Computed values

hydroxylated w-ZnO(0001) with a bridging OH coverage of 5.6 nm⁻², surface Zn atom (bonded to 4 O; 1.3 Å below the adsorbate-free surface's top heavy atom) beside the adsorbed product of the step OH* + HCOOH → O2CH* + H2O, at a coverage of 0.92/nm² by HSE06 ΔSCF on r2SCAN+rVV10 geometries (remark: the slab has an unscreened polarization field; the slab's own field lowers the top's lines by roughly 0.2 eV against the substrate's; its calibration, in a metal, may not carry over; the product may have lower forms) => E$_B$(Zn 2p3/2) (adsorbate-free surface E$_{vac}$ = 0, calibrated to one experimental line) 1024.83 eV